1. interstitial H near the interface of SiO2 on GaN(1-100), 2.1 Å into the amorphous SiO2 from interface 1, bonded to 1 O at charge +1, bonded to 1 Ga at charge -1: TASK (remark: one site in one model; the H stays a proton, with its electrons on the stack's own atoms; its depth differs with its charge; the same calculation in HSE06 missed its lab check) effective correlation energy U (charge 0) -0.28 eV